{"compound": "hydroxylated α-cristobalite SiO2(101) with 4.9 single silanols per nm²", "system": "reaction O-Mn(iPr-amd)* + H2S → O-Mn(SH)* + HiPr-amd (co-reactant's ligand exchange; following O-H* + Mn(iPr-amd)2 → O-Mn(iPr-amd)* + HiPr-amd; the grafted Mn is bonded to one O and one OH of the surface; iPr-amd = N,N'-diisopropylacetamidinato), 1.63 nm² cell", "method": "transition-state theory on HSE06-D3(BJ)//r2SCAN+rVV10", "remark": "r2SCAN+rVV10 missed its lab check on barriers; a barrierless path may exist; a lower path may exist; the products lie above the transition state", "log10 of the rate constant of crossing the barrier in s⁻¹ (from the adsorbed state, 300 °C)": 10.6, "log10 of the rate constant of crossing the barrier in s⁻¹ (from the adsorbed state, 400 °C)": 10.9}
{"compound": "otherwise adsorbate-free GaN(10-10) surface", "system": "reaction CH3* + H* → CH4(g) (recombinative desorption) at two bonded surface atoms (In-CH3 and N-H), 1.32 nm² cell", "method": "transition-state theory on r2SCAN+rVV10", "remark": "this method missed its lab check on barriers", "log10 of the rate constant of crossing the barrier in s⁻¹ (700 °C)": -0.1, "log10 of the rate constant of crossing the barrier in s⁻¹ (900 °C)": 2.1, "log10 of the rate constant of crossing the barrier in s⁻¹ (1100 °C)": 3.7}
{"compound": "bare Cu(111) surface", "system": "reaction SiHMe3 → SiMe3* + H* (dissociative adsorption), 0.88 nm² cell", "method": "transition-state theory on r2SCAN+rVV10", "remark": "this method missed its lab check on barriers", "log10 of the rate constant of crossing the barrier in s⁻¹ (from the adsorbed state, 100 °C)": 10.2, "log10 of the rate constant of crossing the barrier in s⁻¹ (from the adsorbed state, 200 °C)": 10.5, "log10 of the rate constant of crossing the barrier in s⁻¹ (from the adsorbed state, 300 °C)": 10.7, "log10 of the rate constant of crossing the barrier in s⁻¹ (from the adsorbed state, 400 °C)": 10.8}
{"compound": "bare monoclinic HfO2(-111)", "system": "ligand transfer O* + BBr3 → O-BBr2* + Br*, which hands Br to a top Hf atom (originally bonded to 6 O), 1.31 nm² cell", "method": "transition-state theory on rev-vdW-DF2//r2SCAN+rVV10", "remark": "not checked against measurements; a higher saddle may lie on the way; the saddle covers only a later part of the step", "log10 of the rate constant of crossing the barrier in s⁻¹ (from the adsorbed state, 150 °C)": 9.2, "log10 of the rate constant of crossing the barrier in s⁻¹ (from the adsorbed state, 250 °C)": 9.9, "log10 of the rate constant of crossing the barrier in s⁻¹ (from the adsorbed state, 350 °C)": 10.3}